At the r2SCAN level, IrPb2AgO6 in R3 shows a DOS at E_F of 0.22 per eV per atom.
According to r2SCAN, Au2Ca3As in P-3m1 has a ΔE_f of -0.99 eV/atom.
According to r²SCAN+rVV10, PdCaBa in Pmma has a real relative permittivity (n² − k²) at 633 nm of -3.5 and an imaginary part of the dielectric function at 633 nm of 9.8.
At the r²SCAN+U level, BaFeO3 in P63/mmc shows a V_zz(Fe) of -0.68 ×10²¹ V/m² and an EFG asymmetry parameter η at the Fe site of 0.00.
According to r2SCAN, Zn3AuY4 in P4/mmm has an ω_p of 3.69 eV, a root-mean-square Fermi velocity of 3.87 ×10⁵ m/s, a bulk resistivity × electron mean free path of 15.2 ×10⁻¹⁶ Ω m², a minimum unscreened plasma frequency of 3.13 eV, a largest intraband plasma frequency of 3.93 eV and a resistivity–mean free path product along the best axis of 13.7 ×10⁻¹⁶ Ω m².
According to r2SCAN, ZnAu in I4_1/amd has a gold 5d density of states at the Fermi energy per eV per gold atom of 0.039 and a zinc 3d density of states at the Fermi energy per eV per zinc atom of 0.004.
At the r2SCAN level, Cr2MnTl2Se6 in C2/m shows a local magnetic moment on Mn of 3.50 μ_B and a local magnetic moment on Cr of 2.93 μ_B.
At the r2SCAN level, LiAlSi2O6 in C2/c shows an effective electron mass in the b direction of 0.47 mₑ, an electron effective mass along an axis tilted 13 degrees from [10−1] of 0.48 mₑ and an electron effective mass along an axis tilted 21 degrees from [101] of 0.49 mₑ.
At the r2SCAN level, SnCu4Cr in F-43m shows a real relative permittivity (n² − k²) at 633 nm of -11 and an imaginary part of the dielectric function at 633 nm of 37.
At the r2SCAN level, MgCu2SbS4 in I-42m (remark: metallic, and in good metals electrons carry most of the heat) shows a ratio of bulk to shear moduli (K/G) of 8.14, a longitudinal wave speed c_L of 4.43 km/s, a S-wave velocity V_S of 1.44 km/s, a v_m of 1.64 km/s, a Θ_D of 176 K and an amorphous limit of the lattice thermal conductivity of 0.53 W/mK.
At the r²SCAN+rVV10 level, CeLi3Cl7 in Cm shows an n-type DOS effective mass of 30 mₑ, an effective density of states at the conduction band edge at 300 K of 4.1e+21 cm^-3, a gap to the next-higher conduction band of 0.07 eV, an effective mass of holes of 3.8 mₑ, a valence band DOS mass of 5.4 mₑ and an effective valence band density of states (300 K) of 3.2e+20 cm^-3.
At the r2SCAN level, Mg4MnSe5 in C2/m shows a mean net atomic charge of Mg from Bader analysis of 1.69 e, a mean net atomic charge of Mn from Bader analysis of 1.22 e and a mean net atomic charge of Se from Bader analysis of -1.59 e.
At the r²SCAN+rVV10 level, TlKB2Cl8 in R-3 shows a mean Bader basin volume V_Bader of K of 22.2 Å³, a mean Bader basin volume V_Bader of Tl of 29.8 Å³, a mean Bader basin volume V_Bader of B of 2.5 Å³ and a mean Bader basin volume V_Bader of Cl of 30.3 Å³.
According to HSE06, ThKF5 in C2/c has a calculated minimum vertical gap between the valence and conduction bands of 9.37 eV, a calculated SOC-corrected band gap of 9.07 eV and a calculated minimum vertical band gap in the presence of SOC of 9.20 eV.
At the r2SCAN level, Pd9PtAu2 in P4/mmm shows a palladium 4d density of states at the Fermi energy per eV per palladium atom of 1.35, a platinum 5d density of states at the Fermi energy per eV per platinum atom of 1.48 and a gold 5d density of states at the Fermi energy per eV per gold atom of 0.30.
At the r²SCAN+rVV10 level, YCa2Se3 in P-3m1 shows a shortest Y–Se bond length of 2.90 angstrom and a shortest Ca–Se bond length of 2.92 angstrom.
At the r²SCAN+rVV10 level, CaIn2Sb in P4/mmm shows a volume-normalized absorption cross section of a small nanosphere in water (400–700 nm) of 15 μm²/μm³ and a volume-normalized absorption cross section of a small nanosphere in water (700–1350 nm) of 2.8 μm²/μm³.
According to r2SCAN, SrZn2InAl in I4mm has a ΔE_f of -0.30 eV/atom.
According to r²SCAN+rVV10, Cr2Tl2SiTe6 in C2/m has a maximum sphere-projected spin moment of 3.12 μ_B.
At the r²SCAN+rVV10 level, Sn2CaSe4 in Cmcm shows a width of the energy range where the principal components of Re ε differ in sign of 0.16 eV and an average imaginary part of the interband relative permittivity (800–2500 nm) of 8.8.
At the r2SCAN level, InAu in Cmcm shows a shortest Au–In bond length of 2.80 angstrom.
According to r²SCAN+rVV10, NbTe3 in P21/m has a reflectance at a wavelength of 450 nm of 47 %, a reflectance at a wavelength of 550 nm of 41 %, a reflectance at a wavelength of 633 nm of 41 % and a reflectance at a wavelength of 650 nm of 41 %.
According to r²SCAN shifted to the HSE06 gap, PdRb2F5 in P4/mmm has a calculated blueshift of the absorption onset from the bandgap of 0.03 eV, a direct absorption onset at α = 10 μm⁻¹ of 2.99 eV, an α at 589 nm (direct transitions only) of 0.00 per μm and a photovoltaic efficiency limit of a 0.5 μm film from direct optical transitions of 4.6 %.
According to r2SCAN, Ba3InRu2O9 in P63/mmc has an n-type DOS effective mass of 18 mₑ, an effective density of states at the conduction band edge at 300 K of 1.9e+21 cm^-3, a splitting between the lowest CB and the next like-spin CB of 0.00 eV, an effective mass of holes of 4.5 mₑ, a valence band DOS mass of 5.0 mₑ and an effective valence band density of states (300 K) of 2.8e+20 cm^-3.